Calculated properties

CaMgTeSO8 in P3m1 / r²SCAN (remark: doubtful: the cell and its end members may not have kept one structure) / energy of mixing from CaMgS2O8 and CaMgTe2O8 in the P-3m1 structure: 56.18 meV/atom